DFT results

When orthorhombic HfTi₃V₂Si₄Ge₂ [Pmm2, orthorhombic] is calculated with TM (remark: doubtful: the cell and its end members may not have kept one structure), the energy of mixing from Ti2VSi2Ge and Hf2VSi2Ge in the Cmmm structure is 8.454 meV/atom.
When orthorhombic HfTiVSi₂Ge [Pmmn, orthorhombic] is calculated with r2SCAN (remark: doubtful: the cell and its end members may not have kept one structure), the energy of mixing from Ti2VSi2Ge and Hf2VSi2Ge in the Cmmm structure is 10.41 meV/atom.